Simulation summary

## superlattice of alternating rutile TiO2 and SiO2 layers in the (100) orientation, 3 and 1 cation planes in turn, stress-free, space group P2/m
DFT-PBEsol results
remark: not checked against measurements
lowest zone-centre optical mode frequency (24-atom cell, LO–TO splitting neglected): 91 cm-1
highest long-wavelength optical phonon frequency (24-atom cell, no longitudinal-transverse splitting): 839 cm-1

## Ge-substituted anatase TiO2 (2 Ge on Ti sites per 8 formula units), one quasi-random cell, stress-free, space group C2/m
DFT-PBEsol results
remark: not checked against measurements
lowest zone-centre optical mode frequency (24-atom cell, LO–TO splitting neglected): 67 cm-1
highest long-wavelength optical phonon frequency (24-atom cell, no longitudinal-transverse splitting): 810 cm-1

## rocksalt MgO with 4 Mg replaced by Sr in a supercell of 16 formula units, one quasi-random cell, stress-free, space group Cm
DFT-PBEsol results
remark: not checked against measurements; its symmetry isn't settled
lowest zone-centre optical mode frequency (32-atom cell, LO–TO splitting neglected): 20 cm-1
highest long-wavelength optical phonon frequency (32-atom cell, no longitudinal-transverse splitting): 646 cm-1

## perovskite-type SrTiO3 in which calcium replaces 7 of the strontium atoms in 8 formula units, one quasi-random cell, stress-free, space group Pm
DFT-PBEsol results
remark: not checked against measurements
lowest zone-centre optical mode frequency (40-atom cell, LO–TO splitting neglected): 50 cm-1
highest long-wavelength optical phonon frequency (40-atom cell, no longitudinal-transverse splitting): 801 cm-1

## SrTiO3 perovskite (1 Sr_Ti + 1 O vacancy per 8 f.u.), lowest arrangement found, stress-free, space group P1
DFT-PBEsol results
remark: not checked against measurements
lowest zone-centre optical mode frequency (39-atom cell, LO–TO splitting neglected): 67 cm-1
highest long-wavelength optical phonon frequency (39-atom cell, no longitudinal-transverse splitting): 837 cm-1

## perovskite SrTiO3 supercell of 4 formula units with 1 Ti replaced by Y and another 1 by Nb, lowest arrangement found, stress-free, space group P1
DFT-PBEsol results
remark: not checked against measurements
lowest zone-centre optical mode frequency (20-atom cell, LO–TO splitting neglected): 56 cm-1
highest long-wavelength optical phonon frequency (20-atom cell, no longitudinal-transverse splitting): 803 cm-1

## rocksalt MgO with 2 Mg replaced by Ca in a supercell of 16 formula units, one quasi-random cell, stress-free, space group Fmmm
DFT-PBEsol results
remark: not checked against measurements
lowest zone-centre optical mode frequency (32-atom cell, LO–TO splitting neglected): 219 cm-1
highest long-wavelength optical phonon frequency (32-atom cell, no longitudinal-transverse splitting): 606 cm-1

## Sc-doped rutile TiO2 with 2 Sc replacing Ti and 1 O vacancy per 8 formula units, lowest arrangement found, (101) film clamped to the lattice of SnO2, space group P1
DFT-PBEsol results
remark: not checked against measurements
lowest zone-centre optical mode frequency (23-atom cell, LO–TO splitting neglected): 70 cm-1
highest long-wavelength optical phonon frequency (23-atom cell, no longitudinal-transverse splitting): 808 cm-1

## a (111) superlattice of perovskite SrTiO3 and CaZrO3, 2 and 2 cation planes in turn, stress-free, space group R3
DFT-PBEsol results
remark: not checked against measurements
lowest zone-centre optical mode frequency (40-atom cell, LO–TO splitting neglected): 77 cm-1
highest long-wavelength optical phonon frequency (40-atom cell, no longitudinal-transverse splitting): 811 cm-1

## perovskite CaTiO3 with 3 Ca replaced by Y and 3 Ti by Al in a supercell of 8 formula units, one quasi-random cell, stress-free, space group P1
DFT-PBEsol results
remark: not checked against measurements
lowest zone-centre optical mode frequency (40-atom cell, LO–TO splitting neglected): 95 cm-1
highest long-wavelength optical phonon frequency (40-atom cell, no longitudinal-transverse splitting): 784 cm-1

## anatase TiO2 with 1 Sn for Ti in 8 formula units, stress-free, space group P-42m
DFT-PBEsol results
remark: not checked against measurements
lowest zone-centre optical mode frequency (24-atom cell, LO–TO splitting neglected): 62 cm-1
highest long-wavelength optical phonon frequency (24-atom cell, no longitudinal-transverse splitting): 804 cm-1

## (111)-oriented SrTiO3/BaTiO3 perovskite superlattice, 1 and 3 cation planes in turn, stress-free, space group R3m
DFT-PBEsol results
remark: not checked against measurements
lowest zone-centre optical mode frequency (40-atom cell, LO–TO splitting neglected): 87 cm-1
highest long-wavelength optical phonon frequency (40-atom cell, no longitudinal-transverse splitting): 783 cm-1